Simulation summary

MgVCo4Ga2 in P4/mmm, #123 / MACE-MPA-0 (machine-learned potential) / compression modulus 165 GPa
CsNbCl6 in F-43m, #216 / HSE06 / compression modulus 4 GPa
Ag3SiTe4 in I-42m, #121 / PET-OMat-S (machine-learned potential) / compression modulus 42 GPa
Au3Li7 in C2/m, #12 / r²SCAN / compression modulus 39 GPa
Fe4Co3NiB4 in Amm2, #38 / PET-OMat-S (machine-learned potential) / compression modulus 238 GPa
Lu4ZrAg5 in P4/mmm, #123, cell parameters taken from Sc4ZrAg5 / PET-OMat-S (machine-learned potential) / compression modulus 113 GPa
CaAuAs in I41md, #109 / PET-OMAD-S (machine-learned potential) / compression modulus 69 GPa
WTi4 in C2/m, #12 / MACE-MPA-0 (machine-learned potential) / compression modulus 145 GPa